DFT results

hydroxylated monoclinic HfO2(-111) surface (2.3 terminal OH/nm², 2.3 bridging OH/nm²), surface Hf atom (bonded to 6 O, and to O of the adsorbate; 1.6 Å below the adsorbate-free surface's top heavy atom) beside the adsorbed product of the step Ru(dmbd)(CO)3 → Ru(dmbd)(CO)2* + CO (dmbd = 2,3-dimethylbutadiene), adsorbed at an areal density of 0.76/nm² by r2SCAN+rVV10 (remark: the product may have lower forms) -> smallest bonded Hf–O distance 2.04 Å, length of the longest hafnium–oxygen bond 2.23 Å, substrate–adsorbate bond distance d(Hf–O) 2.40 Å
dissociative ionization of gas-phase SiCl3(hmds) via e⁻ + SiCl3(hmds) → SiCl3 + hmds⁺ (rearranged isomer) + 2 e⁻, hmds: bis(trimethylsilyl)amido by ωB97M-V//ωB97X-D3(BJ) (remark: not checked against measurements) -> minimum energy thermochemically required for the reaction at 0 K 10.48 eV
amorphous In-Ga-Zn oxide (In:Ga:Zn = 2:3:1), O atom (bonded to 2 In, 1 Ga and 1 Zn at 1.89 to 2.43 Å), defect-free, quenched sample 5 by LAK on r2SCAN geometries (remark: such values missed their lab check; a learned potential made the glass) -> nuclear quadrupole coupling constant C_Q of ¹⁷O -3.54 MHz
(01-12) facet of InF3, ligand transfer F* + HI → I* + HF, which hands I to a top In atom (originally bonded to 6 F), in-plane supercell area: 1.17 nm2 by RPBE//r2SCAN+rVV10 (remark: not checked against measurements) -> energy of the most strongly bound state found relative to the separated reactants -1.17 eV, ΔE (most strongly bound state found → separated products) 0.72 eV
an As dangling bond (backed by one Al, one Ga and one In) near the interface of Al2O3 on As-terminated In0.5Ga0.5As(001), 1.1 Å into the In0.5Ga0.5As from interface 1, the upper As-terminated (001) face of In0.5Ga0.5As against Al2O3, total charge 0, reaction: As-H + H′2 → As-H′ + HH′ by r2SCAN+rVV10 (remark: one path at one site in one model; an end point may not be fully relaxed; not checked against measurements) -> energy of the initial state with respect to a lone neutral passivated site and a free H2 molecule 0.43 eV
sinoite (disilicon dinitride oxide), substitutional Ni on the Si site (NiSi), charge 0, spin 2, about C1 symmetry, nucleus: Ni with 1 O at 1.77 Å and 3 N at 1.84 to 1.90 Å, part of the defect and with the most spin by DD-PBE0 on HSE06 geometries (remark: transition-metal guests' couplings missed their lab check; the orbital term is left out, and may be large) -> ⁶¹Ni anisotropic hyperfine coupling (A∥ − A_iso)/2 9.52 MHz
GeSi3 (space group P-4m2), Ca on Si's site, an ordered alloy, on the 2g site with 2 Si + 2 Ge neighbours at a mean 2.38 Å by DD-RSH-CAM (remark: may be too deep; a charge may not be stable; this method missed its lab check) -> (-/2-) level's depth below the conduction band minimum 0.11 eV
the gas-phase protolysis Ru(EtCp)(dmpd) + HI → Ru(dmpd)I + EtCpH, EtCpH: 1-ethylcyclopentadiene, dmpd: 2,4-dimethylpentadienyl by transition-state theory with Eckart tunneling on PBE0-D3(BJ)//ωB97X-D3(BJ) (remark: the same calculation in ωB97M-V missed its lab check on rates; a structure keeps a stray imaginary mode; a lower saddle may exist) -> decadic logarithm of the reaction rate constant in cm³ per molecule per second at 100 °C in the high-pressure limit -33.2, decadic logarithm of the reaction rate constant in cm³ per molecule per second at 200 °C in the high-pressure limit -29.0, decadic logarithm of the reaction rate constant in cm³ per molecule per second at 300 °C in the high-pressure limit -26.3, decadic logarithm of the reaction rate constant in cm³ per molecule per second at 400 °C in the high-pressure limit -24.3
palladium silicide (Pd2Si) (space group P-62m, No. 189), Mn diffusing by the vacancy mechanism, occupying the Pd lattice site, associated with a missing Pd atom by optB86b-vdW on r2SCAN geometries (remark: not checked against measurements; activation energies built on it missed their lab check) -> Em in the (001) plane 1.25 eV, upper bound on the barrier to 3D long-range migration, Em 1.41 eV, highest transition-state energy among the impurity hops, referenced to the ground-state impurity–vacancy complex 0.98 eV
the reaction Ru(Me-amd)(CO)* → Ru(CO)* + Me-amd* on Al/Ru-terminated RuAl(110), Me-amd: N,N'-dimethylacetamidinate by harmonic transition-state theory on r2SCAN+rVV10//rev-vdW-DF2 (remark: the same calculation in rev-vdW-DF2 missed its lab check on barriers; the slab's lower magnetic state isn't used) -> log10(kf/s⁻¹) at 200 °C 5.4, log10(kf/s⁻¹) at 300 °C 6.7, log10(kf/s⁻¹) at 400 °C 7.6, log10 of the site-normalized backward rate constant in s⁻¹ at unit coverages, 300 °C 11.0
TiAl (space group P4/mmm), L10 structure, in biaxial tension in (110), equal strains in the plane, free along its normal by r2SCAN (remark: not checked against measurements; in r2SCAN an instability sets in before the peak) -> ideal biaxial tensile strength σid (first peak in true stress) 22.9 GPa, biaxial ε_eng at σ_peak 22 %, ideal biaxial strength normalised to the biaxial modulus (σ_max/M) 0.099
silicon dangling bond back-bonded to three N atoms with an O atom added, near the interface of Si3N4 on the polar faces of GaN, Si3N4/GaN interface #2 (N-polar, (000-1)), 1.0 Å on the amorphous Si3N4 side by HISS (remark: one site in one model; the site was built around H, so may be tight; a lower structure may be missing; the passivant also bonds to other atoms; its rebonding leaves an atom further out short of a bond; not checked against measurements) -> energy gain on capture of a free O atom (positive if bound) without change of the charge state +1 5.36 eV, energy released on binding a free O atom when EF lies at the top of the GaN valence band 5.36 eV, E_bind(O) (isolated-atom reference, exothermic positive, EF at midgap of GaN) 5.36 eV
substitutional gallium (Ga_Hf) near the interface in an amorphous HfO2-on-InGaZnO4 stack, both layers amorphous, interface 2, depth 0.6 Å into a-HfO2, 8 oxygen neighbors by HSE06 (remark: one site in one model; a metastable level; this method missed its lab check; includes rebonding) -> energy of the vertical 0 → -1 charge transition level measured from the valence band edge of amorphous InGaZnO4 3.17 eV, E(q = -1, geometry of q = 0) − E(q = -1, relaxed geometry) 1.72 eV, energy of the vertical -1 → 0 charge transition level measured from the valence band edge of amorphous InGaZnO4 0.36 eV, E(q = 0, geometry of q = -1) − E(q = 0, relaxed geometry) 1.09 eV, configuration coordinate displacement ΔQ for the 0/-1 transition 9.2 amu^½ Å
dinickel silicide (Ni2Si) (space group Pnma, No. 62), free-standing 1.75 nm thick (001) film, 30-atomic-layer slab, Ni-terminated on both sides, unrelaxed spacing of 0.64 Å to the subsurface Si layer by PBEsol on rescaled r2SCAN geometries (remark: this method missed its lab check on elements' work functions) -> work function Φ 4.77 eV
α-alumina, Hf–Zn defect pair (HfAl–ZnAl), charge -1, spin 1/2, about C1 symmetry, nucleus: Al with 6 O at 1.81 to 2.00 Å, 3.27 Å from the atom with the most spin by HSE06 -> ²⁷Al nuclear quadrupole coupling constant (NQCC) -3.85 MHz, electric field gradient asymmetry parameter 0.76, Voronoi spin population of the atom 0.007 electrons, s-projected spin magnetization within the atom's PAW sphere 0.001 electrons, integrated p spin density inside the atomic PAW sphere 0.001 electrons, integrated d spin density inside the atomic PAW sphere 0.002 electrons
additional iridium atom in the amorphous Zr2Al2O7 matrix, EF = Eg/2 above the VBM by DD-PBE0 on r2SCAN geometries (remark: not checked against measurements; a learned potential made the glass) -> most stable charge state 1 e
elementary step SiH4* → SiH3* + H* on the Si termination of TaSi2(10-12) at 6.5 nm⁻² I precoverage, periodic surface cell of 1.53 square nanometres by r2SCAN+rVV10//rev-vdW-DF2 (remark: the same calculation in rev-vdW-DF2 missed its lab check on clean surfaces' barriers; the barrier may be far too high, as the path may not begin at the reactant's lowest pose; the surface itself rearranges; the layer rearranges into a higher form than its reference, and a lower one may exist; the search may have missed a lower arrangement of the layer; getting through the layer probably has a higher barrier) -> transition-state energy referenced to the vapor-phase reactant 0.80 eV
silicon carbide (SiC) (space group F-43m, No. 216), Al on Si's site at the Si core of the 90° Shockley partial, Burgers vector 1/6⟨112⟩, line along ⟨110⟩, glide plane (111), core structure: glide set, with the double-period reconstruction, one defect per 12.3 Å of line by r2SCAN (remark: not checked against measurements) -> +1/-1 charge-state transition energy at the dislocation core, referenced to the bulk valence band edge 0.90 eV
In-Ga-O in the amorphous phase (In:Ga at. ratio 1:2), Ga atom (bonded to 3 O and 1 H; to 4 O without the defect; 1.69 Å from the defect) at an O vacancy holding two H (charge +2; as one H on metal and a hydroxyl; the missing O was bonded to 2 Ga; nearest metals Ga at 1.8 Å, Ga at 2.0 Å, Ga at 2.7 Å, In at 3.3 Å and In at 3.5 Å) by r2SCAN (remark: not checked against measurements; a learned potential made the glass; without the cell's charged background, about 0.2 eV higher per unit of positive charge; with the core hole its sign may differ) -> initial-state Ga 1s core-level shift (CLS) from the mean Ga binding energy in the defect-free film 0.97 eV, initial-state Ga 1s core-level shift (CLS) from the same atom's binding energy in the pristine structure 0.84 eV
As-vacancy defect near the interface of pseudomorphically strained In0.5Ga0.5As on InP(001), 0.8 Å into In0.5Ga0.5As from interface 1, local environment 1 Ga + 3 In by TASK (remark: one site in one model; shallow levels aren't counted) -> stable charge state q at EF = EV (In0.5Ga0.5As) 1 e, stable charge state at the CBM of In0.5Ga0.5As -1 e
HCO on Cl-precovered Rh(211) (5.6 Cl/nm²), periodic surface cell of 1.07 square nanometres by rev-vdW-DF2 -> net atoms-in-molecules (AIM) charge of the adsorbate -0.31 e, work function shift upon adsorption 0.03 eV, upper end of the adsorbate's harmonic vibrational spectrum 2912 cm^-1
α-cristobalite SiO2(101) surface with 4.9 single silanol groups per nm², band of the Si-O stretch of OH bonded to Si (the higher in wavenumber of 2 such; 3 modes per cell) at the reacting site after the step O-SiMe3* + Sn(NMe2)4 → O-Sn(NMe2)3* + SiMe3(NMe2) (earlier: SiMe3(NMe2) binds at O-H and loses NMe2 as HNMe2), slab model with a cell area of 1.6 nm² by r2SCAN+rVV10 (remark: not checked against measurements; the product may have lower forms) -> integrated IR absorption intensity per cell, polarised along the surface normal 270 km/mol
TS for inward diffusion of N at Mo(111), 5.8 N/nm² (3/cell), weakest-bound adatom, surface ↔ subsurface (≤ 2.15 Å deep), most stable site of each, rest on the surface by rev-vdW-DF2 -> lower frequency of the two N modes orthogonal to the reaction coordinate in a rigid host 644 cm^-1, ν⊥(N) (higher of two modes perpendicular to the path, fixed host) 673 cm^-1
CdMg3Te4 (space group P-43m, No. 215), substitutional Sn on the Cd site (SnCd), ordered alloy by DD-RSH-CAM -> d_min(Sn–Te), q = +2 2.76 Å, off-center distance of the Sn dopant, charge state +2 0.01 Å, d_min(Sn–Te), q = +1 2.89 Å, off-center distance of the Sn dopant, charge state +1 0.02 Å, d_min(Sn–Te), q = 0 3.04 Å, off-center distance of the Sn dopant, charge state 0 0.04 Å